Simulation summary

C$_{2}$Mn$_{4}$Mo in P2$_{1}$, no. 4 was studied in r²SCAN+DMFT at 600 K with a fixed double counting, where its percentage of magnetic-ion-derived states at the poorer edge of the DMFT gap E$_{g}$, reported as 0 if E$_{g}$ is zero or set by a wide band equals 0.00 %. Au$_{3}$F$_{4}$IrO in P-1, no. 2 was studied in r2SCAN, where its maximum local magnetic moment equals 0.32 Bohr magnetons. Within r2SCAN, a (110)-oriented O$_{2}$Zr surface in C2/m, no. 12 is found to have a γ$_{surf}$ of 0.91 J m-2. In experiments on O2Zr (monoclinic, P21/c), the mean surface energy is 3.4 J/m² (surface enthalpy, anhydrous surface, averaged over facets, calorimetry on nanoparticles). MoPO4·H2O in C2/c was studied in r2SCAN (remark: not an altermagnet), where its degree of spin polarisation of a current flowing in the best direction equals 0.00 %, its largest altermagnetic splitting between spin-up and spin-down bands equals 0.00 eV and its mean altermagnetic band splitting equals 0.000 eV. Within HSE06, Mn13O16(PO4)2 in I4122 is found to have an enthalpy of formation of -1.98 eV atom⁻¹. Within r2SCAN, MgMoO$_{6}$Pt in I4$_{1}$/amd, no. 141 is found to have a total magnetic moment per atom of 0.00 μB per atom. Bi$_{2}$CaO$_{6}$Si in P2$_{1}$2$_{1}$2$_{1}$, no. 19 was studied in r²SCAN+rVV10, where its theoretical direct gap E$_{g}$^dir equals 3.32 eV. CoTi2Te5 in P-3m1 was studied in r²SCAN+rVV10, where its volume equals 24.7 Å³/atom. TiW3Si2 in C2/c was studied in r2SCAN, where its total magnetic moment per atom equals 0.00 μB per atom. Cd$_{2}$HgPt$_{3}$ in Cmmm, no. 65 was studied in HSE06, where its bulk modulus K at the HSE06 level equals 156 GPa, its modulus of rigidity from HSE06 equals 52 GPa and its E (HSE06) equals 140 GPa. Within r²SCAN+rVV10, As$_{2}$Cr$_{2}$Mn in P4/nmm, no. 129 (remark: the magnetic order is undecided) is found to have a total magnetic moment per atom of 0.00 μB per atom. pre-perovskite PbTiO3 in I4/m was studied in r²SCAN+rVV10, where its enthalpy of formation equals -2.58 eV atom⁻¹. In the lab, PbTiO3 (distorted CaTiO3 type, P4mm) shows a formation enthalpy of -2.485 eV/atom (298 K). YGe3N3 in P-3m1 was studied in r2SCAN, where its volume equals 16.0 Å³/atom. GeHf$_{2}$Ni$_{2}$Te$_{5}$ in R-3m, no. 166 was studied in r²SCAN+rVV10, where its density equals 8.04 g/cm3, its cohesive energy per atom equals 4.55 eV atom⁻¹ and its N(E$_{F}$) equals 0.411 per eV per atom. Within r2SCAN, Al$_{2}$MoTi$_{3}$ in P-3m1, no. 164 is found to have a total magnetic moment per atom of 0.00 μB per atom. In$_{3}$Rh$_{2}$Zr$_{3}$ in P-62m, no. 189 was studied in r2SCAN, where its total magnetic moment per atom equals 0.00 μB per atom.